First-principles data

| Crystal | Space group | Theory | Shear modulus [GPa] | Young's modulus [GPa] |
|---|---|---|---|---|
| Eu₂H₅Rh | I4mm | DFT (r2SCAN) | 29.7 | 74 |